Formula; Symmetry; System; Theory; E_form [eV]
Mg3Sc2Au2Zn; P-4m2; Au_Sc^{0}, 32-atom cell, chemical potentials of the pure elements; r²SCAN; 0.87